Computed values

InCu₂Sr₂Si (P4mm, No. 99), keeping the Sr₂Ir₂InSi lattice / HSE06 / calculated band-gap energy: 0.00 eV
half-Heusler GaPtTa / PBEsol on HSE06 bands + SOC / orientation-averaged electron mobility at 300 K: 544.6 cm2/V·s / longitudinal electron mobility (parallel to stress, 300 K): 544.6 cm2/V·s / mean electron mobility transverse to the applied stress at 300 K: 544.6 cm2/V·s / directionally averaged hole mobility at 300 K: 224.8 cm2/V·s / 300 K mobility of holes in the loading direction: 224.8 cm2/V·s / mean transverse hole mobility μh (⊥ loading axis, T = 300 K): 224.8 cm2/V·s